amorphous SiO2 with 4.1 OH per nm², reaction O-[C3H9Si]* + HfCpCl3 → O-Hf(C5H5)Cl2* + [C3H9Si]Cl (HfCpCl3 = trichloro(cyclopentadienyl)hafnium) at a full inhibitor layer of (dimethylamino)trimethylsilane (bound by SiMe3(NMe2) + H* → SiC3H9* + C2H7N; 2.8 per nm²), 1.45 nm² cell, gas at 10 Pa | transition-state theory on rev-vdW-DF2//r²SCAN+rVV10 (remark: not checked against measurements; one patch of a glass that a learned potential made; the slab has a lower form; with estimated vibrations) | log10 of the site-normalized net reaction rate in s⁻¹ at 150 °C, with competing channels neglected -20.8 | log10 of the site-normalized net reaction rate in s⁻¹ at 250 °C, with competing channels neglected -17.3 | log10 of the site-normalized net reaction rate in s⁻¹ at 350 °C, with competing channels neglected -14.9
cubic germanium (#227), sheared along [1̄1̄2] on (111), cell otherwise free to relax | DFT (PBEsol) | shear stress (true) at 21% applied shear strain 7.63 GPa | shear stress (true) at 22.3% applied shear strain 7.72 GPa
vacancy-compensated Ba-doped ZrO₂ in the antipolar Pbca structure, 3.12% Ba on cation sites, 1.56% V_O on O sites, in-plane lattice fixed to the polar phase's (111) plane at -2% biaxial strain, most stable orientation of this phase, one Zr₃₁BaO₆₃ special quasirandom structure | HSE06 on r²SCAN+rVV10 geometries (remark: not checked against measurements) | calculated E_gap (counting any defect levels) 5.33 eV
reaction of the F⁻ ion with SiH(SiH₃)₂-H (a cluster model of Si) in water that breaks the Si-H bond, associative attack at 1 molar etchant, with 3 more water molecules included explicitly | DLPNO-CCSD(T)/CBS//B3LYP-D4 plus ωB97M-V/SMD solvation (remark: this method missed its lab check) | G(reactant complex) − G(separated reactants) at 25 °C 37.1 kJ/mol | Gibbs free energy of the first transition state (Si-F bond formation) relative to the separated reactants at 25 °C 77.3 kJ/mol | Gibbs free energy of the intermediate (adduct) relative to the separated reactants at 25 °C 63.6 kJ/mol | ΔG_TS2 (Si-H breaking + H transfer, T = 25 °C, relative to the free reactants) 127.8 kJ/mol | relative Gibbs energy of the post-reaction complex (25 °C, separated reactants as zero) 0.3 kJ/mol